Computed values

Formula & Symmetry & Case & Theory & E_vac − EF [eV] \\
\hline
SrCu2Ge2 & I4/mmm & (103) surface & DFT (r2SCAN) & 3.6 \\
Sr₂FeWO₆(1 1 -2) & P2₁/c, monoclinic & - & DFT (r2SCAN) & 3.6 \\
SrCu₆In₆(1 0 0) & Immm, orthorhombic & - & DFT (r2SCAN) & 3.8 \\
BaCoGa6 & P4/mmm & (110) surface, no spin & DFT (PBEsol) & 3.7 \\
LiTb₄Ni(1 1 0) & F-43m, cubic & spin-restricted & DFT (r2SCAN) & 3.0 \\
RuIrSiP & P21/c & (011) surface & DFT (r2SCAN) & 5.2 \\
ThNi2Ir3 & P6/mmm & (11-20) surface, no spin & DFT (r2SCAN) & 4.5 \\
CaYGa₄(10-13) & P6/mmm, hexagonal & - & DFT (r2SCAN) & 3.6 \\
Hf₂NbSi₂(2 1 0) & P4/mbm, tetragonal & - & DFT (r2SCAN) & 4.1 \\
Li5IrPt4In6 & F-43m & (110) surface & r²SCAN+rVV10 & 3.8 \\
Hf₂WSi₂(2 0 1) & P4/mbm, tetragonal & - & DFT (r2SCAN) & 4.4 \\
CaC2-type YC₂(1 1 0) & - & - & r²SCAN+rVV10 & 2.5 \\
NbS₃(1 0 -2) & P2₁/m, monoclinic & - & r²SCAN+rVV10 & 4.4 \\
Ba4Pt2Bi & I-42d & (100) surface & r²SCAN+rVV10 & 2.0 \\
Heusler Ru₂TaGa(3 3 1) & Fm-3m, cubic & - & r²SCAN+rVV10 & 4.5 \\
WNiPd(0 2 1) & Pmmn, orthorhombic & spin-restricted & DFT (r2SCAN) & 5.0 \\